Calculated properties

Formula; Space group; Theory; Crystallographic density Dx [g/cm³]; Mean nearest-neighbour (NN) spacing [Å]; Lattice parameter along the a axis [Å]; Lattice parameter b [Å]; c-axis lattice parameter [Å]; ⟨dNN⟩ (V site, 12-fold coordination) [Å]
intermetallic V2Ni; Fmmm; DFT (r2SCAN); 7.327; 2.489; 3.233; 3.843; 11.72; 2.611